1. Σ15 (5-12)[11-2] symmetric tilt grain boundary in CsCl-type RuAl: LAK + Landauer transport (remark: the same calculation in r2SCAN missed its lab check on pure metals' clean boundaries) area-specific resistance 0.994 fΩ m², mean electron reflectance 56.8 %, specific Landauer conductance (per unit area) 0.5720 ×10¹⁵ S/m²
2. amorphous In-Zn mixed oxide with a molar In-to-Zn ratio of 5:1, O atom (bonded to 4 In at 2.15 to 2.34 Å), defect-free, quenched sample 2: r2SCAN with semicore states (remark: such values missed their lab check; a learned potential made the glass) nuclear quadrupole coupling constant C_Q of ¹⁷O 3.27 MHz
3. amorphous InGaZnO4 (a-InGaZnO4), Zn atom (bonded to 4 O; 3.51 Å from the defect) at interstitial H (charge -1; as a hydroxyl; nearest metals Ga at 2.4 Å, Zn at 2.6 Å, In at 2.8 Å, Ga at 3.1 Å and Zn at 3.3 Å): DFT-r2SCAN (remark: not checked against measurements; a learned potential made the glass; metals trap two of the electrons, and in HSE06 such forms are almost never as stable as charge +1; includes a lasting rearrangement of the glass; without the cell's charged background, about 0.2 eV higher per unit of positive charge; with the core hole its sign may differ) initial-state Zn 1s core-level shift (CLS) from the mean Zn binding energy in the defect-free film 0.24 eV, Zn 1s binding energy shift in the initial-state approximation, relative to the same atom without the defect 0.03 eV
4. SiO2(101) (α-cristobalite, 4.9 single silanols/nm²), band of the bend of OH bonded to Hf (mixed with the torsion of OH bonded to Si; Hf-O stretch of OH bonded to Hf; one mode per cell) at the reacting site after the step Hf-O-H* + ZrCl4 → Hf-O-ZrCl3* + HCl (earlier: HfCl4 binds at O-H and loses Cl as HCl, then H2O replaces the grafted group's Cl with OH, releasing HCl (three times)), 1.6 nm² cell: r2SCAN+rVV10 (remark: not checked against measurements; the product may have lower forms) IR band intensity per simulation cell (electric field along the surface normal) 9.1 km/mol